Ba2AgAu2 (#12)
functional: r2SCAN meta-GGA
density: 8.30 g/cm³
energy above competing phases: 15 meV/atom
cohesive energy: 3.40 eV/atom
states at Fermi level: 0.51 per eV per atom

ZrNbGa (I4/mmm), (001) surface
functional: r2SCAN meta-GGA
surface energy: 1.62 J/m2

NdIr3Ga2 (#191)
functional: r2SCAN meta-GGA
formation energy: -0.73 eV/atom

Mg2V2O7 (#12)
functional: r2SCAN meta-GGA
shear modulus: 45 GPa
Young's modulus: 120 GPa